Simulation summary

Calculations on LuMg3 [Pm-3m] with revPBE yield a lowest q = 0 optical phonon frequency ν_opt (minus sign if imaginary) of 147.5 cm^-1.